Task: estimate the r2SCAN result for NbGaGe (Fdd2).
Answer: net magnetic moment μ 0.00 μ_B/atom